DFT results

Crystal & Space group & Theory & Remark & Energy of mixing ΔE$_{mix}$ (reference states: SiO$_{2}$ and TiO$_{2}$, both in space group P63/mmc) [meV atom⁻¹] \\
\hline
TiSiO$_{4}$ & P6$_{3}$mc, hexagonal & LAK & doubtful: it includes the strain energy of another functional's geometry & 5.118 \\